DFT results

compound & symmetry & system & functional & remark & calculated band gap [eV] & measured \\
\hline
AlZr$_3$ & Pmm2, No. 25 & on the lattice of MgZr3 & DFT-PBEsol & - & 0.00 & unstrained AlZr3 (Pm-3m): band gap = 0 eV (a metal, no gap) \\
MgCd$_4$Se$_3$Te$_2$ & R3m, No. 160 & - & DFT-HSE06 & - & 1.19 & - \\
ZnAl$_2$SeTe$_3$ & P1, No. 1 & -2.25% uniaxial strain along [001] & DFT (LDA) & - & 1.45 & - \\
rubidium hexachlorotitanate (Rb$_2$TiCl$_6$) & P$\bar{3}$m1, No. 164 & on the lattice of Cs2TiCl6 & DFT-r2SCAN & - & 2.49 & - \\
KLiCdS$_2$ & I$\bar{4}$m2, No. 119 & on the lattice of KLiZnS2 & DFT-r2SCAN & - & 2.85 & - \\
ZrMo$_4$VN$_6$ & R3, No. 146 & - & optB86b-vdW & - & 0.00 & - \\
MgIn$_2$GeN$_4$ & I$\bar{4}$2m, No. 121 & - & vdW-DF2 & - & 0.49 & - \\
Cs$_4$H$_4$S$_2$TeSe & Cm, No. 8 & - & DD-r2SCANH & - & 5.22 & - \\
La$_2$Pt$_3$Si & Pmm2, No. 25 & - & DFT-r2SCAN & - & 0.00 & - \\
Sr$_3$Ga$_3$Ge$_2$SbO$_{14}$ & P321, No. 150 & - & DFT-HSE06 & - & 5.05 & - \\
Ni$_2$Cu$_2$Al & I4/mmm, No. 139 & +2% biaxial strain in the (001) plane & DFT (LDA) & - & 0.00 & - \\
MgZnSe$_2$ & P3m1, No. 156 & - & DFT-PBEsol & - & 1.58 & - \\
Mg$_2$WAu$_3$ & P4/mmm, No. 123 & - & SOGGA & - & 0.00 & - \\
HfZr$_2$O & Cmmm, No. 65 & on the lattice of HfTi2O & DFT-r2SCAN & - & 0.00 & - \\
Cu$_2$HgSiS$_4$ & I$\bar{4}$2m, No. 121 & on the lattice of Cu2HgGeS4 & DFT-PBEsol & - & 0.39 & - \\
MnWO₄ & P1̄, No. 2 & - & HISS & not the ground state & 3.93 & - \\